{"formula": "Hf4PdPtNi2Si4", "sg": "Pm", "xc": "LAK", "average electron effective mass [m_0]": 0.90}